DFT results

* baddeleyite-type HfO₂, pair made of interstitial H and a Hf vacancy, total spin moment of 0 μB in the +1 charge state and 1 μB in the 0 charge state, with a metastable structure in the +1 charge state: hybrid DFT (HSE06) (remark: may be a broken-symmetry spin state; such values missed their lab check) 1D effective phonon energy ħΩ, charge +1, +1/0 CCD 24 meV, lattice relaxation energy in charge state 0, starting from the relaxed structure of charge state +1 1.13 eV, Huang–Rhys factor in charge state 0, starting from the geometry of charge state +1 34, 1D effective phonon energy ħΩ, charge 0, +1/0 CCD 27 meV, 0 K emission peak width (FWHM) for capture of a CBM electron by the +1 charge state 0.51 eV
* A-La₂O₃, Cu at the La position, total magnetic moment 2 μB for q = +2 and 1 μB for q = +1: DD-r2SCAN (remark: it has rearranged away from the named sites; the same atoms are lower as another defect; such values missed their lab check) 1D effective phonon energy ħΩ, charge +2, +2/+1 CCD 22 meV, lattice relaxation energy in charge state +1, starting from the relaxed structure of charge state +2 1.17 eV, Huang–Rhys factor in charge state +1, starting from the geometry of charge state +2 41, 1D effective phonon energy ħΩ, charge +1, +2/+1 CCD 24 meV, 0 K emission peak width (FWHM) for capture of a CBM electron by the +2 charge state 0.47 eV
* beta-Ga₂O₃ (C2/m, no. 12), pair made of interstitial H and N at the O position, at the O site with 3 Ga neighbors (average distance 1.87 Å), spin moment 1 μB in the +1 charge state and 0 μB in the 0 charge state, with the +1 charge state in a metastable structure: DD-r2SCAN (remark: one charge is never the lowest (negative U); such values missed their lab check) 1D effective phonon energy ħΩ, charge +1, +1/0 CCD 30 meV, lattice relaxation energy in charge state 0, starting from the relaxed structure of charge state +1 1.95 eV, Huang–Rhys factor in charge state 0, starting from the geometry of charge state +1 43, 1D effective phonon energy ħΩ, charge 0, +1/0 CCD 41 meV, 0 K emission peak width (FWHM) for capture of a CBM electron by the +1 charge state 0.62 eV
* cubic ZnTe, Te vacancy, total magnetic moment 1 μB for q = +1 and 0 μB for q = 0: DD-r2SCAN (remark: one charge is never the lowest (negative U); one vibration describes it poorly; such values missed their lab check) 1D effective phonon energy ħΩ, charge +1, +1/0 CCD 8 meV, Huang–Rhys factor in charge state 0, starting from the geometry of charge state +1 68, 1D effective phonon energy ħΩ, charge 0, +1/0 CCD 20 meV, 0 K emission peak width (FWHM) for capture of a CBM electron by the +1 charge state 0.12 eV
* c-In₂O₃, pair made of an In vacancy and F at the O position, indium site having 6 oxygen neighbours, mean distance 2.19 Å, excess of spin-up over spin-down worth 2 μB at charge +2 and 1 μB at charge +1: DFT (r2SCAN) (remark: the same atoms are lower as another defect; one charge would lose its carrier to a band; such values missed their lab check) 1D effective phonon energy ħΩ, charge +2, +2/+1 CCD 23 meV, lattice relaxation energy in charge state +1, starting from the relaxed structure of charge state +2 0.68 eV, Huang–Rhys factor in charge state +1, starting from the geometry of charge state +2 18, 1D effective phonon energy ħΩ, charge +1, +2/+1 CCD 31 meV, 0 K emission peak width (FWHM) for capture of a CBM electron by the +2 charge state 0.43 eV
* monoclinic ZrO2 (P21/c), Be on Zr's site, net spin 1 μB at charge -1 and 0 μB at charge -2: hybrid DFT (HSE06) (remark: it has rearranged away from the named sites; one charge is never the lowest (negative U); such values missed their lab check) 1D effective phonon energy ħΩ, charge -1, -1/-2 CCD 36 meV, lattice relaxation energy in charge state -2, starting from the relaxed structure of charge state -1 1.53 eV, Huang–Rhys factor in charge state -2, starting from the geometry of charge state -1 34, 1D effective phonon energy ħΩ, charge -2, -1/-2 CCD 41 meV, 0 K emission peak width (FWHM) for capture of a CBM electron by the -1 charge state 0.66 eV
* hexagonal GaN, pair made of In at the Ga position and Fe at the Ga position, total magnetic moment 4 μB for q = +1 and 5 μB for q = 0: DD-r2SCAN (remark: such values missed their lab check) 1D effective phonon energy ħΩ, charge +1, +1/0 CCD 38 meV, lattice relaxation energy in charge state 0, starting from the relaxed structure of charge state +1 0.40 eV, Huang–Rhys factor in charge state 0, starting from the geometry of charge state +1 6.9, 1D effective phonon energy ħΩ, charge 0, +1/0 CCD 49 meV, 0 K emission peak width (FWHM) for capture of a CBM electron by the +1 charge state 0.40 eV
* zinc-blende GaAs (F-43m, no. 216), pair made of an As vacancy and Zn at the Ga position, total spin moment of 1 μB in the +1 charge state and 0 μB in the 0 charge state, with a metastable structure in the 0 charge state: HISS (remark: one charge is never the lowest (negative U); one vibration describes it poorly; such values missed their lab check) 1D effective phonon energy ħΩ, charge +1, +1/0 CCD 10 meV, Huang–Rhys factor in charge state 0, starting from the geometry of charge state +1 58, 1D effective phonon energy ħΩ, charge 0, +1/0 CCD 12 meV, 0 K emission peak width (FWHM) for capture of a CBM electron by the +1 charge state 0.13 eV
* Si-I, pair made of a substitutional Sn atom and a substitutional Ga atom, total magnetic moment 1 μB for q = 0 and 0 μB for q = -1: DD-r2SCAN (remark: the pair isn't bound at some charges; such values missed their lab check) 1D effective phonon energy ħΩ, charge 0, 0/-1 CCD 23 meV, lattice relaxation energy in charge state -1, starting from the relaxed structure of charge state 0 0.13 eV, Huang–Rhys factor in charge state -1, starting from the geometry of charge state 0 4.6, 1D effective phonon energy ħΩ, charge -1, 0/-1 CCD 27 meV, 0 K emission peak width (FWHM) for capture of a CBM electron by the 0 charge state 0.14 eV
* ordered Hf₀.₅Zr₀.₅O₂ (Pc, no. 7), zirconium–oxygen divacancy, 2Hf+1Zr-coordinated O site (mean 2.11 Å), net spin polarization 0 μB in the +2 charge state and 1 μB in the +1 charge state, +2 state taken in its metastable configuration: DFT (r2SCAN) (remark: a lower electronic state was found; one charge would lose its carrier to a band; one vibration describes it poorly; such values missed their lab check) 1D effective phonon energy ħΩ, charge +2, +2/+1 CCD 22 meV, Huang–Rhys factor in charge state +1, starting from the geometry of charge state +2 46, 1D effective phonon energy ħΩ, charge +1, +2/+1 CCD 36 meV, 0 K emission peak width (FWHM) for capture of a CBM electron by the +2 charge state 0.68 eV
* β-Si3N4 (P63/m), Mg on Si's site next to Ti on Si's site, net spin 0 μB at charge 0 and 1 μB at charge -1, in a metastable form at charge -1: DFT (r2SCAN) (remark: the spin is unsure; one vibration describes it poorly; such values missed their lab check) 1D effective phonon energy ħΩ, charge 0, 0/-1 CCD 83 meV, Huang–Rhys factor in charge state -1, starting from the geometry of charge state 0 88, 1D effective phonon energy ħΩ, charge -1, 0/-1 CCD 34 meV, 0 K emission peak width (FWHM) for capture of a CBM electron by the 0 charge state 0.71 eV
* rhombohedral LaAlO3 (R-3c), N on O's site, net spin 1 μB at charge +4 and 0 μB at charge +3: DFT (r2SCAN) (remark: it has rearranged away from the named sites; one charge would lose its carrier to a band; such values missed their lab check) 1D effective phonon energy ħΩ, charge +4, +4/+3 CCD 29 meV, lattice relaxation energy in charge state +3, starting from the relaxed structure of charge state +4 1.31 eV, Huang–Rhys factor in charge state +3, starting from the geometry of charge state +4 33, 1D effective phonon energy ħΩ, charge +3, +4/+3 CCD 34 meV, 0 K emission peak width (FWHM) for capture of a CBM electron by the +4 charge state 0.59 eV
* rutile SnO₂ (P4₂/mnm, no. 136), Hg at the Sn position, total magnetic moment 1 μB for q = +1 and 2 μB for q = 0: DFT (r2SCAN) (remark: one charge would lose its carrier to a band; such values missed their lab check) 1D effective phonon energy ħΩ, charge +1, +1/0 CCD 39 meV, lattice relaxation energy in charge state 0, starting from the relaxed structure of charge state +1 0.75 eV, Huang–Rhys factor in charge state 0, starting from the geometry of charge state +1 14, 1D effective phonon energy ħΩ, charge 0, +1/0 CCD 43 meV, 0 K emission peak width (FWHM) for capture of a CBM electron by the +1 charge state 0.51 eV
* alpha-Al₂O₃ (R-3c, no. 167), Na at the Al position, total magnetic moment 3 μB for q = +1 and 2 μB for q = 0: hybrid DFT (HSE06) (remark: the spin is unsure; such values missed their lab check) 1D effective phonon energy ħΩ, charge +1, +1/0 CCD 59 meV, lattice relaxation energy in charge state 0, starting from the relaxed structure of charge state +1 1.25 eV, Huang–Rhys factor in charge state 0, starting from the geometry of charge state +1 17, 1D effective phonon energy ħΩ, charge 0, +1/0 CCD 66 meV, 0 K emission peak width (FWHM) for capture of a CBM electron by the +1 charge state 0.55 eV
* MgO (Fm-3m), Hg on Mg's site, net spin 2 μB at charge +2 and 1 μB at charge +1: DFT (r2SCAN) (remark: one charge would lose its carrier to a band; such values missed their lab check) 1D effective phonon energy ħΩ, charge +2, +2/+1 CCD 54 meV, lattice relaxation energy in charge state +1, starting from the relaxed structure of charge state +2 0.89 eV, Huang–Rhys factor in charge state +1, starting from the geometry of charge state +2 12, 1D effective phonon energy ħΩ, charge +1, +2/+1 CCD 61 meV
* HfSiO₄ (I4₁/amd, no. 141), Fe at the Hf position, total spin moment of 7 μB in the +1 charge state and 6 μB in the 0 charge state, with a metastable structure in the 0 charge state: DD-r2SCAN (remark: such values missed their lab check) 1D effective phonon energy ħΩ, charge +1, +1/0 CCD 31 meV, lattice relaxation energy in charge state 0, starting from the relaxed structure of charge state +1 1.43 eV, Huang–Rhys factor in charge state 0, starting from the geometry of charge state +1 40, 1D effective phonon energy ħΩ, charge 0, +1/0 CCD 31 meV
* α-quartz SiO₂ (P3₂21, no. 154), pair made of an O vacancy and Ge at the Si position, total spin moment of 1 μB in the +1 charge state and 0 μB in the 0 charge state, with a metastable structure in the +1 charge state: DFT (r2SCAN) (remark: one charge is never the lowest (negative U); such values missed their lab check) 1D effective phonon energy ħΩ, charge +1, +1/0 CCD 23 meV, lattice relaxation energy in charge state 0, starting from the relaxed structure of charge state +1 2.14 eV, Huang–Rhys factor in charge state 0, starting from the geometry of charge state +1 45, 1D effective phonon energy ħΩ, charge 0, +1/0 CCD 42 meV, 0 K emission peak width (FWHM) for capture of a CBM electron by the +1 charge state 0.74 eV
* diamond-cubic Ge, pair made of a substitutional Ga atom and a substitutional Al atom, total magnetic moment 1 μB for q = -1 and 0 μB for q = -2: hybrid DFT (HSE06) (remark: the pair isn't bound at some charges; such values missed their lab check) 1D effective phonon energy ħΩ, charge -1, -1/-2 CCD 15 meV, lattice relaxation energy in charge state -2, starting from the relaxed structure of charge state -1 0.16 eV, Huang–Rhys factor in charge state -2, starting from the geometry of charge state -1 8.2, 1D effective phonon energy ħΩ, charge -2, -1/-2 CCD 19 meV, 0 K emission peak width (FWHM) for capture of a CBM electron by the -1 charge state 0.13 eV
* zinc-blende ZnS (F-43m), P on S's site, net spin 1 μB at charge +2 and 0 μB at charge +1: DD-r2SCAN (remark: one charge is never the lowest (negative U); such values missed their lab check) 1D effective phonon energy ħΩ, charge +2, +2/+1 CCD 14 meV, lattice relaxation energy in charge state +1, starting from the relaxed structure of charge state +2 0.78 eV, Huang–Rhys factor in charge state +1, starting from the geometry of charge state +2 39, 1D effective phonon energy ħΩ, charge +1, +2/+1 CCD 19 meV, 0 K emission peak width (FWHM) for capture of a CBM electron by the +2 charge state 0.28 eV
* wurtzite AlN (P63mc), Y on Al's site, net spin 1 μB at charge +1 and 0 μB at charge 0: hybrid DFT (HSE06) (remark: such values missed their lab check) 1D effective phonon energy ħΩ, charge +1, +1/0 CCD 37 meV, lattice relaxation energy in charge state 0, starting from the relaxed structure of charge state +1 0.79 eV, Huang–Rhys factor in charge state 0, starting from the geometry of charge state +1 16, 1D effective phonon energy ħΩ, charge 0, +1/0 CCD 40 meV, 0 K emission peak width (FWHM) for capture of a CBM electron by the +1 charge state 0.51 eV
* ZnGaInO₄ (P2/m, no. 10), pair made of Li at the Zn position and F at the O position, cation-ordered structure, O site coordinated by 3 In + 1 Zn (mean distance 2.12 Å), total magnetic moment 2 μB for q = +2 and 1 μB for q = +1: hybrid DFT (HSE06) (remark: one charge would lose its carrier to a band; such values missed their lab check) 1D effective phonon energy ħΩ, charge +2, +2/+1 CCD 28 meV, lattice relaxation energy in charge state +1, starting from the relaxed structure of charge state +2 1.19 eV, Huang–Rhys factor in charge state +1, starting from the geometry of charge state +2 31, 1D effective phonon energy ħΩ, charge +1, +2/+1 CCD 34 meV, 0 K emission peak width (FWHM) for capture of a CBM electron by the +2 charge state 0.52 eV